First-principles data

| Crystal | System | Theory | Remark | Threshold H ion energy for any lasting displacement damage [eV] | Threshold He ion energy for any lasting displacement damage [eV] | Threshold B ion energy for any lasting displacement damage [eV] | Threshold F ion energy for any lasting displacement damage [eV] | Threshold Ar ion energy for any lasting displacement damage [eV] | Threshold As ion energy for any lasting displacement damage [eV] |
|---|---|---|---|---|---|---|---|---|---|
| Si2N2O | knocked-on oxygen atom, Si2N2O-type structure (a > b > c), 2 Si neighbours, 200 atoms, 0 K, knock-on launched ≈3° from [001], 79° off the nearest bonded-neighbour direction, 0.2 Å impact parameter with the O atom 4.8 Å ahead | r²SCAN molecular dynamics | this method missed its lab check in oxides; may be off, as a trajectory didn't conserve energy well; from the kinematics of one head-on collision with a free atom | 73.5 | 25.6 | 17.0 | 16.5 | 20.1 | 28.3 |